* a-In–Ga–Zn–O with cation ratio In:Ga:Zn = 1:2:1, Zn atom (bonded to 4 O; 2.21 Å from the defect) at interstitial H (charge -1; as a hydroxyl; nearest metals Zn at 2.2 Å, Ga at 2.2 Å, In at 2.7 Å, Zn at 2.8 Å and Ga at 3.1 Å): r²SCAN (remark: such values missed their lab check; a learned potential made the glass; metals trap two of the electrons, and in HSE06 such forms are almost never as stable as charge +1; the sign means little, as η is near 1) quadrupole coupling C_Q of ⁶⁷Zn 15.4 MHz, field-gradient asymmetry η 1
* amorphous In-Ga-Zn oxide (In:Ga:Zn = 1:3:2), Zn atom (neighbours O at 1.93, 1.94 and 2.05 Å; H at 1.62 Å; nearest metal Ga at 3.11 Å; 1.62 Å from the defect) at an O vacancy holding one H (charge -1; as H on metal; the missing O was bonded to 2 Ga and 1 Zn; nearest metals Ga at 1.5 Å, Ga at 1.7 Å, Zn at 2.3 Å, Ga at 3.2 Å and Ga at 3.3 Å): HSE06 on r2SCAN geometries (remark: such values missed their lab check; a learned potential made the glass; metals trap two of the electrons, and in HSE06 such forms are almost never as stable as charge +1) quadrupole coupling C_Q of ⁶⁷Zn 23.9 MHz, field-gradient asymmetry η 0.44
* amorphous ternary oxide containing indium and zinc in a mole ratio of 1 to 3, Zn atom (bonded to 4 O at 1.92 to 2.03 Å), melt-quench model no. 7, without defects: r2SCAN with semicore states (remark: such values missed their lab check; a learned potential made the glass) quadrupole coupling C_Q of ⁶⁷Zn 24.6 MHz
* amorphous ternary oxide containing gallium and zinc in a mole ratio of 5 to 1, Zn atom (bonded to 4 O; to 5 O without the defect; 3.85 Å from the defect) at an O vacancy holding two H (charge +2; as one H on metal and a hydroxyl; the missing O was bonded to 3 Ga; nearest metals Ga at 1.6 Å, Ga at 2.6 Å, Ga at 3.0 Å, Ga at 3.3 Å and Ga at 3.3 Å): HSE06 on r2SCAN geometries (remark: such values missed their lab check; a learned potential made the glass) quadrupole coupling C_Q of ⁶⁷Zn -11.8 MHz